Simulation summary

Calculations on neutral La on the In site (La_{In}) (site 1 of 2) in In2LaCsBr6 (R3, rhombohedral) (40-atom cell, from the pure elements) with PET-OMat-S (machine-learned potential) yield a defect formation energy of -1.12 eV.
Calculations on the RuWNb2O8 (010) surface (Cmmm, orthorhombic) (6.9 Å film) with vdW-DF3-opt2 yield a near-Fermi-level density of states (DOS, window half-width ≈ 0.2 eV) of 0.483 states/eV per atom.
Calculations on the (100) surface of CoNiGe (Pmc21) (9.4 Å film) with HISS yield a near-Fermi-level density of states (DOS, window half-width ≈ 0.2 eV) of 0.176 states/eV per atom, a spin polarization near the Fermi level of 20.36 % and a largest local spin magnetic moment μ_spin of 1.862 μ_B.
With DFT (PBEsol), we obtain for the (010) surface of CoFe2Se4 (C2/m) (8.7 Å film) a mean nearest-neighbour distance of 2.282 Å, a film thickness t from the outermost nuclear positions of 7.424 Å and a closest atom–atom distance of 2.217 Å.